r²SCAN+rVV10 run on bare (101̄0) surface of GaN, etch step CCl4(g) → CCl3 (on 2 Ga) + Cl (on 1 Ga), where the CCl3 is held only through its Cl, with no bond from its C to the surface (CCl4 breaking its C-Cl bond), 0.99 nm² slab model (remark: a far lower form of the product probably exists; the path was followed in a higher electronic state) finished: zero-point energy difference, product minus isolated reactants = -0.02 eV
r²SCAN+rVV10 run on SnO₂ with an amorphous structure, reaction Sn-O + HCl → Sn-Cl + H-O of one molecule with one Sn-O bond, attack on the Sn of an SnO6 unit at one 1.92 Å bond chosen for a low saddle point, leaving O shared by 2 Sn with a bridging angle of 140° (remark: a learned potential made the glass; other bonds change too; the molecule falls apart with no barrier; the attacked bond doesn't fully break) finished: zero-point energy correction to the reaction energy (relative to the free gas and the empty glass) = 0.17 eV
r²SCAN+rVV10 run on La₂O₃ with an amorphous structure, reaction La-O + HCl → La-Cl + H-O of one molecule with one La-O bond, at one 2.78 Å bond picked for a low transition state and for a low product, with the attacked La bonded to 7 O, and the leaving O to 4 La at angles of 83°, 103° and 163° to the bond (remark: a learned potential made the glass; other bonds change too; the molecule falls apart with no barrier; counted from a lower form of the glass) finished: zero-point energy correction to the reaction energy (relative to the free gas and the empty glass) = 0.16 eV
r²SCAN+rVV10 run on ZrO₂ with an amorphous structure, reaction Zr-O + CH3OH → Zr-OCH3 + H-O of one molecule with one Zr-O bond, at a typical 2.13 Å bond making Zr–O–Zr angles of 110° and 143°, target Zr bonded to 6 O, leaving O to 3 Zr (remark: a learned potential made the glass; other bonds change too; the molecule splits at another bond first; the attacked bond doesn't fully break) finished: zero-point energy correction to the reaction energy (relative to the free gas and the empty glass) = 0.16 eV